DFT results

| Formula | Symmetry | Theory | Result |
|---|---|---|---|
| hexagonal As$_2$BZr$_6$ | #189 | r2SCAN | imaginary part of the dielectric constant due to interband transitions at 3 eV 11; imaginary part of the dielectric constant due to interband transitions at 5 eV 10 |
| La3Bi2Se | Immm | r²SCAN+rVV10 | imaginary part of the dielectric constant due to interband transitions at 3 eV 10; imaginary part of the dielectric constant due to interband transitions at 5 eV 8.5 |
| Au | I4/mmm | r2SCAN | imaginary part of the dielectric constant due to interband transitions at 0.5 eV 0.00; imaginary part of the dielectric constant due to interband transitions at 0.75 eV 0.00; imaginary part of the dielectric constant due to interband transitions at 1 eV 0.00; imaginary part of the dielectric constant due to interband transitions at 1.25 eV 0.00; imaginary part of the dielectric constant due to interband transitions at 1.5 eV 0.00; imaginary part of the dielectric constant due to interband transitions at 2 eV 3.4 |
| Y2PdGa | P4/mmm | r2SCAN | imaginary part of the dielectric constant due to interband transitions at 3 eV 9.8; imaginary part of the dielectric constant due to interband transitions at 5 eV 8.0 |
| orthorhombic Ge$_8$PdY$_4$ | #25 | r2SCAN | imaginary part of the dielectric constant due to interband transitions at 0.5 eV 55; imaginary part of the dielectric constant due to interband transitions at 0.75 eV 40; imaginary part of the dielectric constant due to interband transitions at 1 eV 26; imaginary part of the dielectric constant due to interband transitions at 1.25 eV 23; imaginary part of the dielectric constant due to interband transitions at 1.5 eV 22; imaginary part of the dielectric constant due to interband transitions at 2 eV 17 |
| tetragonal InMg$_2$Y | #123 | r2SCAN | imaginary part of the dielectric constant due to interband transitions at 3 eV 10; imaginary part of the dielectric constant due to interband transitions at 5 eV 6.6 |
| tetragonal CdTi | #129 | r2SCAN | imaginary part of the dielectric constant due to interband transitions at 0.5 eV 33; imaginary part of the dielectric constant due to interband transitions at 0.75 eV 42; imaginary part of the dielectric constant due to interband transitions at 1 eV 47; imaginary part of the dielectric constant due to interband transitions at 1.25 eV 32; imaginary part of the dielectric constant due to interband transitions at 1.5 eV 25; imaginary part of the dielectric constant due to interband transitions at 2 eV 24 |
| In3Ga8Sn | R3m | r2SCAN | imaginary part of the dielectric constant due to interband transitions at 0.5 eV 262; imaginary part of the dielectric constant due to interband transitions at 0.75 eV 155; imaginary part of the dielectric constant due to interband transitions at 1 eV 86; imaginary part of the dielectric constant due to interband transitions at 1.25 eV 50; imaginary part of the dielectric constant due to interband transitions at 1.5 eV 33; imaginary part of the dielectric constant due to interband transitions at 2 eV 15 |
| ZrCuAgIn | F-43m | r2SCAN | imaginary part of the dielectric constant due to interband transitions at 3 eV 11; imaginary part of the dielectric constant due to interband transitions at 5 eV 12 |
| BaPtCu2 | R3m | r2SCAN | imaginary part of the dielectric constant due to interband transitions at 3 eV 7.3; imaginary part of the dielectric constant due to interband transitions at 5 eV 5.0 |
| orthorhombic IrSrZn | #74 | r2SCAN | imaginary part of the dielectric constant due to interband transitions at 0.5 eV 67; imaginary part of the dielectric constant due to interband transitions at 0.75 eV 55; imaginary part of the dielectric constant due to interband transitions at 1 eV 30; imaginary part of the dielectric constant due to interband transitions at 1.25 eV 26; imaginary part of the dielectric constant due to interband transitions at 1.5 eV 23; imaginary part of the dielectric constant due to interband transitions at 2 eV 17 |
| tetragonal AgGa$_{10}$La$_2$ | #139 | r2SCAN | imaginary part of the dielectric constant due to interband transitions at 0.5 eV 86; imaginary part of the dielectric constant due to interband transitions at 0.75 eV 45; imaginary part of the dielectric constant due to interband transitions at 1 eV 39; imaginary part of the dielectric constant due to interband transitions at 1.25 eV 39; imaginary part of the dielectric constant due to interband transitions at 1.5 eV 34; imaginary part of the dielectric constant due to interband transitions at 2 eV 29 |
| trigonal Fe$_2$O$_9$PtSr$_3$ | #164 | r²SCAN+U | imaginary part of the dielectric constant due to interband transitions at 0.5 eV 18; imaginary part of the dielectric constant due to interband transitions at 0.75 eV 14; imaginary part of the dielectric constant due to interband transitions at 1 eV 6.6; imaginary part of the dielectric constant due to interband transitions at 1.25 eV 6.4; imaginary part of the dielectric constant due to interband transitions at 1.5 eV 4.8; imaginary part of the dielectric constant due to interband transitions at 2 eV 6.4 |
| tetragonal Ni$_2$ScY | #123 | r2SCAN | imaginary part of the dielectric constant due to interband transitions at 3 eV 11; imaginary part of the dielectric constant due to interband transitions at 5 eV 10 |
| monoclinic Au$_5$Cu$_2$La$_4$ | #10 | r2SCAN | imaginary part of the dielectric constant due to interband transitions at 3 eV 8.9; imaginary part of the dielectric constant due to interband transitions at 5 eV 6.5 |
| orthorhombic Ba$_3$Ga$_4$Mg$_4$ | #71 | r2SCAN | imaginary part of the dielectric constant due to interband transitions at 0.5 eV 50; imaginary part of the dielectric constant due to interband transitions at 0.75 eV 34; imaginary part of the dielectric constant due to interband transitions at 1 eV 22; imaginary part of the dielectric constant due to interband transitions at 1.25 eV 17; imaginary part of the dielectric constant due to interband transitions at 1.5 eV 19; imaginary part of the dielectric constant due to interband transitions at 2 eV 23 |